MgO, (001) thin film, about 10 Å thick, with Ni for the outermost Mg by optB86b-vdW → calculated band gap 0.00 eV
MgSbSe3 (space group R-3), freestanding sheet, 1 layer by PBE+D3 → ionization energy 5.97 eV